Calculated properties

compound & symmetry & functional & magnetic moment per atom [μB/atom] \\
\hline
Co4Ni4Ir & C2/m & r2SCAN & 1.24 \\
Co2Ni4Rh3 & P-1 & r2SCAN & 1.12 \\
tetragonal MnNi₉Sn₂ & P4/mmm, No. 123 & r2SCAN & 0.56 \\
Ag5Cu3HP4O16 & C2/c & r2SCAN+U & 0.03 \\